formula & symmetry & case & functional & remark & result & experiment \\
\hline
LiBiCdGeTe4 & Pmmm & - & r2SCAN+rVV10 & - & crystallographic density D_x 6.71 g cm⁻³; formation energy ΔE_cp relative to the most competing phases 108 meV/atom; cohesive energy of the solid 2.80 eV per atom; DOS at E_F 0.06 per eV per atom & - \\
MgInAsTe & Pmn2_1 & - & r2SCAN+rVV10 & - & shear modulus μ 19 GPa; Young's modulus E 50 GPa & - \\
KSeO2F & Pnma & - & r²SCAN & - & calculated E_g (direct) 3.27 eV & - \\
technetium dioxide & P4_2/mnm & - & r²SCAN & - & ΔH_f -1.68 eV per atom & TcO2 (P21/c): formation enthalpy -434.3 kJ/mol (298 K) \\
Mn4Fe2GaGe & Amm2 & - & r²SCAN & - & maximum local moment m_max 3.25 μ_B; spontaneous magnetization 1.94 T; magnitude of the spin polarisation P at the Fermi energy 28 %; ferromagnetic stabilization energy relative to the lowest competing magnetic order 35 meV per magnetic atom & - \\
Ta2VNi6Ga3 & P63/mmc & - & r²SCAN & - & crystallographic density D_x 10.36 g cm⁻³; formation energy ΔE_cp relative to the most competing phases 21 meV/atom; cohesive energy of the solid 5.11 eV per atom; DOS at E_F 0.58 per eV per atom & - \\
Y3Ni6N & P2_1/m & - & r²SCAN & the magnetic order is undecided & net magnetic moment μ 0.09 Bohr magnetons per atom & - \\
InTi2RuO5 & Pmma & no spin & r2SCAN+U & - & crystallographic density D_x 5.54 g cm⁻³; DOS at E_F 0.201 per eV per atom & - \\
Ti2MoFe6 & P63/mmc & - & r²SCAN & - & ΔH_f -0.07 eV per atom & - \\
SrPrMn2O5F & P2_1 & - & r²SCAN & not an altermagnet & maximum spin polarization of the current over all directions 0.00 %; maximal altermagnetic spin-splitting energy 0.00 eV; avg. altermagnetic splitting ΔE_avg 0.000 eV & - \\
Gd3Ni2Pb & Pnma & - & r²SCAN & - & crystallographic density D_x 9.24 g cm⁻³; formation energy ΔE_cp relative to the most competing phases 44 meV/atom; cohesive energy of the solid 4.48 eV per atom; DOS at E_F 0.73 per eV per atom & - \\
CaNiIn2O5 & Pnma & - & r2SCAN+U & - & volume 12.0 Å^3/atom & - \\